At the r²SCAN+rVV10 level, Cs3BAs2 (C2/c) shows a shear modulus of 7.1 GPa, a Young's modulus of 18.5 GPa, a Poisson ratio of 0.31, a density of 4.04 g/cm³, a hydrostatic bulk modulus of 16.3 GPa and a universal anisotropy index of 0.42. In the lab, Cs3BAs2 (monoclinic) shows a density of 3.929 g/cm³ (single crystal, X-ray density).